When Cd(0001)/Li2O(111) is calculated with r2SCAN+rVV10 with HSE06 band edges (remark: this method failed a lab check: a barrier's change between two metals on one substrate), the electron Schottky barrier is 4.43 eV and the hole Schottky barrier is 2.23 eV.